We ran r²SCAN on InRb₂SbTe₄ (#10) and found that its energy of formation is -0.68 eV per atom.

When Hg₂Cd₄S₃Te₃ (#8) is calculated with vdW-DF3-opt1, the energy of formation is -0.35 eV per atom.